First-principles data

- Y2WCrSi2C in Cm: r²SCAN mean energy of the filled silicon 3p states measured from the Fermi level -3.24 eV, carbon 2p occupation number per atom 3.2, mean energy of the filled carbon 2p states measured from the Fermi level -3.44 eV
- RbCuScSe3 in #63: r2SCAN+rVV10 mean energy of the filled selenium 4p states measured from the Fermi level -2.19 eV
- YbFe5P3 in #62: r²SCAN mean energy of the filled phosphorus 3p states measured from the Fermi level -5.01 eV
- La2GeTe in #166: r2SCAN+rVV10 mean energy of the filled germanium 4p states measured from the Fermi level -0.75 eV, tellurium 5s occupation number per atom 1.6, mean energy of the filled tellurium 5s states measured from the Fermi level -11.18 eV, tellurium 5p occupation number per atom 4.5, mean energy of the filled tellurium 5p states measured from the Fermi level -2.92 eV